{"compound": "(111) CaF₂ surface", "system": "reaction CaCl* + F* → Ca vacancy + CaFCl(g) at a top Ca atom (originally bonded to 7 F), surface area of 1.52 nm² per cell", "method": "ωB97M-V//r2SCAN+rVV10", "remark": "not checked against measurements", "energy to desorb the etch product [eV]": 6.56}
{"compound": "gaseous CH2FCF3", "system": "name: 1,1,1,2-tetrafluoroethane", "method": "r2SCAN-D4//ωB97X-D3(BJ)", "remark": "not checked against measurements; the ion is at best metastable", "adiabatic electron affinity (anion strongly elongated) [eV]": -0.31, "vertical detachment energy of the anion (strongly elongated geometry) [eV]": 2.70}